Simulation summary

When N on O's site next to interstitial H in HfO2 (space group Pca21) (charge +1, spin 1/2, on the O site with 3 Hf at a mean 2.10 Å, about C1 symmetry, nucleus: Hf with 6 O at 2.03 to 2.25 Å and 1 N at 2.22 Å, 2.22 Å from the atom with the most spin) is calculated with HSE06 hybrid DFT (remark: this charge is never the stable one; the electron may be partly the host's own; the isotropic part lacks core polarization), the ¹⁷⁷Hf principal hyperfine coupling constant (smallest in magnitude) is -5.82 MHz, the hafnium-177 hyperfine interaction tensor eigenvalue with the middle absolute value is -8.00 MHz and the principal component of A(¹⁷⁷Hf) with the largest absolute value is -8.64 MHz. We ran HSE06 hybrid DFT on a nearest-neighbor Sr_Hf–Ta_Hf pair in HfZrO4 (space group Pc) (polar orthorhombic phase, Hf and Zr in alternate (001) planes, charge 0, spin 1/2, about C1 symmetry, nucleus: Hf with 7 O at 2.03 to 2.26 Å, 2.08 Å from the atom with the most spin) (remark: this charge is never the stable one; the isotropic part lacks core polarization) and found that its ¹⁷⁷Hf principal hyperfine coupling constant (smallest in magnitude) is -24.2 MHz, its hafnium-177 hyperfine interaction tensor eigenvalue with the middle absolute value is -25.8 MHz and its principal component of A(¹⁷⁷Hf) with the largest absolute value is -27.5 MHz. We ran HSE06 hybrid DFT on C on Al's site next to Hf on Al's site in α-Al2O3 (space group R-3c) (charge +1, spin 1/2, about C3 symmetry, nucleus: Hf with 6 O at 1.99 to 2.08 Å, part of the defect, 3.09 Å from the atom with the most spin) (remark: this charge is never the stable one; the isotropic part lacks core polarization) and found that its ¹⁷⁷Hf principal hyperfine coupling constant (smallest in magnitude) is -5.21 MHz, its hafnium-177 hyperfine interaction tensor eigenvalue with the middle absolute value is -5.60 MHz and its principal component of A(¹⁷⁷Hf) with the largest absolute value is -5.60 MHz.